## cubic ScPb2TaO6 in Fm-3m, at 12 GPa
HSE06 hybrid DFT results
atomic volume: 12.6 Å3/atom

## Pb3Ge2Sn in I-4m2, under biaxial strain of -0.75% in the (001) plane
r2SCAN meta-GGA results
atomic volume: 33.8 Å3/atom

## Sr2GeO4 in P21/c
GGA-PBEsol results
atomic volume: 14.8 Å3/atom

## NaCl in R3m
GGA-PBEsol results
conduction-band effective mass: 0.48 m_e

## Cr2HfVN4 in R3m
SevenNet-l3i5 (machine-learned potential) results
E_form: -0.93 eV per atom

## ScHfRuIn in P4mm
PET-MAD-S 1.6 (machine-learned potential) results
remark: doubtful: it relaxed to a cell whose proportions differ from the given one's by over 8%
softest optical mode frequency at q = 0 (negative if unstable): 78.77 cm^-1

## Cu3Fe2Co in Pm
GGA-PBEsol results
E_form: 0.16 eV per atom

## La4PdIrSn8 in Cm
PET-OMat-S (machine-learned potential) results
B_0: 61 GPa

## MgCoNi3O8 in R-3m, under biaxial strain of -1.5% in the (11-20) plane
HISS results
computed energy band gap: 0.00 eV

## Sn2VSe5Te in P3m1
r2SCAN+rVV10 results
atomic volume: 25.3 Å3/atom

## Cu4PbGeS4Se2 in Cm
GGA-PBEsol results
density of states within about 0.4 eV of the Fermi energy: 0.330 states/eV per atom

## Ga3B2As4Sb in Cm, constrained to the In3B2As4Sb lattice
HSE06 hybrid DFT results
computed minimum vertical band gap: 0.677 eV

## TaMo2Ni in R-3m
r2SCAN+rVV10 results
E_form: 0.34 eV per atom

## CrFe3PtNi in Pmm2, at 2.5 gigapascals
GAM results
remark: doubtful
computed energy band gap: 0.00 eV

## Ta3MoC4 in R-3m
GGA-PBEsol results
atomic volume: 10.7 Å3/atom

## MgLa2VO6 in R-3
LAK results
computed energy band gap: 0.83 eV

## Ga6N3As2Sb in Cm
r2SCAN meta-GGA results
E_form: -0.19 eV per atom

## Ga2Al4N3As3 in P3m1
GGA-PBEsol results
density of states within about 0.4 eV of the Fermi energy: 0.109 states/eV per atom

## MnFe2Pt2Ni5 in P4mm, ε_[001] = -3.6%, uniaxial
GGA-PBEsol results
net spin moment: 1.22 μB per atom

## CdZn5S4Te2 in R3
DFT-LDA results
computed energy band gap: 1.05 eV

## Ta4V5 in P-3m1, constrained to the Ta4Nb5 lattice
SevenNet-0 (machine-learned potential) results
isotropic shear modulus μ (Hill approximation): 20.49 GPa
E_VRH: 57.11 GPa
second-order elastic constant C11: 110.6 GPa
second-order elastic constant C12: 73.41 GPa
second-order elastic constant C13: 76.71 GPa
second-order elastic constant C33: 133.4 GPa

## CaF2 in P42/mnm
r2SCAN meta-GGA results
direction-averaged hole mass m_h (harmonic mean): 4.663 m_e

## RbPbRhF6 in F-43m, at 2 gigapascals
GGA-PBEsol results
atomic volume: 14.1 Å3/atom

## TaPd6Sb in P4/mmm
MACE-MPA-0 (machine-learned potential) results
E_form: -0.42 eV per atom